When thermal atomic layer deposition of Mo on Mo(321) from Mo(CO)6 and O3, with Mo(CO)6 dosed first (doses: 10 Pa for 2 s then 100 Pa for 10 s, with 5 s purges) is calculated with a mean-field microkinetic model on optB88-vdW//rev-vdW-DF2 (worse than guessing on published processes) (remark: this model missed its lab check; every site acts as a step edge in the model; the model has no sink for the precursor's carbon, so any that stays limits growth; saturation is unsure, as dense layers rebuild the surface; unlimited, CVD-like growth from an endless supply of gas, with solid C favoured), the net areal density of Mo atoms added per cycle at 300 °C is 54000 atoms/nm² and the net areal density of Mo atoms added per cycle at 400 °C is 9200 atoms/nm².
We ran r²SCAN on an Al interstitial in rutile GeO2 (in the lowest-energy configuration along its migration path) (remark: not checked against measurements) and found that its trace of the relaxation volume tensor for q = +3, E_F at the VBM is 16.2 Å³ and its ΔV_rel (q = +3, E_F = E_C) is 40.9 Å³.
We ran r2SCAN+rVV10 on gadolinium-doped tetragonal HfO2 (space group P42/nmc) with Gd on 12.5% of its cation sites and compensating vacancies on 3.12% of its O sites (0 GPa, Hf28Gd4O62 quasirandom supercell, single configuration) (remark: not checked against measurements; the tetragonal cell is distorted, and is tetragonal only on average; the cell is held, and may deform if free) and found that its mean optical dielectric constant is 4.66.
When Ge on S's site in free-standing monolayer 2H-MoS2 is calculated with rev-vdW-DF2, the stable defect charge q (E_F = midgap) is 0.00 e.